{"compound": "NiNd2Sb4", "space_group": "P-4m2", "method": "the free ion's multiplets", "free f ion's effective moment at 300 K [μB]": 3.7}